a single Os adatom on Pt(111); r2SCAN+rVV10; nearest-neighbour distance to Pt at the preferred adsorption site 2.41 Å; vertical distance above the outermost atom of the clean surface, at the minimum-energy site 1.65 Å; Bader charge at the most stable site 0.40 e; abs(m_s) of the adatom from Hirshfeld partitioning, lowest-energy adsorption site 2.38 Bohr magnetons; hcp-hollow energy minus fcc-hollow energy 0.245 eV